A Na substitutional on Ga in α-Ga<sub>2</sub>O<sub>3</sub> (charge -2, no free-carrier scattering, 1e20 defects/cm³) was studied in PBEsol (partly with r2SCAN force constants) + T-matrix and Boltzmann transport (remark: the same calculation in r2SCAN missed its lab check on dopants that give free carriers), where its avg. phonon-defect scattering rate (ΔM only, f = 1.5 THz) equals 0.12 ns⁻¹, its avg. phonon-defect scattering rate (ΔM only, f = 2 THz) equals 0.37 ns⁻¹, its avg. phonon-defect scattering rate (ΔM only, f = 3 THz) equals 2.1 ns⁻¹, its avg. phonon-defect scattering rate (ΔM only, f = 4 THz) equals 10 ns⁻¹, its avg. phonon-defect scattering rate (ΔM only, f = 6 THz) equals 38 ns⁻¹ and its avg. phonon-defect scattering rate (ΔM only, f = 8 THz) equals 43 ns⁻¹.
Within PBEsol on HSE06 geometries, a Cr substitutional on Si in β-Si<sub>3</sub>N<sub>4</sub> (charge 0, spin 1, about Cs symmetry) is found to have a total spin population on the Cr atoms of 1.77 electrons, a total spin population on the N atoms of 0.15 electrons and a total spin population on the Si atoms of 0.08 electrons.